DFT results

RuFeY$_{2}$O$_{7}$ (Imma)
functional: r2SCAN+U
root mean square displacement (RMSD) of Ru along the crystallographic a axis at 298 K: 0.052 angstrom
root mean square displacement (RMSD) of Ru along the crystallographic b axis at 298 K: 0.058 angstrom
Ru c-axis RMS displacement at 298 K: 0.053 angstrom
root mean square displacement (RMSD) of O along the crystallographic a axis at 298 K: 0.075 angstrom
root mean square displacement (RMSD) of O along the crystallographic b axis at 298 K: 0.075 angstrom
O c-axis RMS displacement at 298 K: 0.074 angstrom

calcite-type aluminum orthoborate (R$\bar{3}$c)
functional: DFT (r2SCAN)
average on-site IFC (Al): 296 N/m
average on-site IFC (B): 647 N/m
average on-site IFC (O): 394 N/m

MoW$_{3}$Se$_{2}$S$_{6}$ (P$\bar{6}$m2)
functional: r2SCAN+rVV10 and r2SCAN
centre of the most intense infrared absorption band: 379 cm-1
intensity of the strongest IR band: 35.6 km/mol
ΣI_IR: 95.2 km/mol
highest polar longitudinal optical phonon frequency: 468 cm-1

Rb (rubidium) (Im$\bar{3}$m)
functional: DFT (r2SCAN)
resistivity temperature coefficient α at 300 K: 0.33 % per K
resistivity ρ at T = 77 K: 1.2 micro-ohm cm
8 nm wire resistivity at 300 K along the best of three axes: 37 micro-ohm cm
current-weighted MFP at 300 K: 54 nm
Drude lifetime τ$_{D}$ at T = 300 K: 68 fs
electronic thermal conductivity from the Wiedemann–Franz law at 300 K: 150 W/m·K